First-principles data

Crystal  Symmetry  Theory  Remark  Hydrostatic pressure coefficient of the energy gap [meV/GPa]  Calculated ∂E<sub>g</sub>/∂(ln V) [eV]  Calculated volume deformation potential of the minimum direct band gap [eV]  Bulk modulus B [GPa]
HoPS<sub>4</sub> (holmium thiophosphate)  I4<sub>1</sub>/acd, no. 142  DFT-r2SCAN  4f levels left out  27.0  -1.24  -1.38  45.8
La<sub>2</sub>Cu<sub>2</sub>O<sub>2</sub>SeS  P4mm, no. 99  DFT-r2SCAN  -  -7.9  0.67  0.67  84.1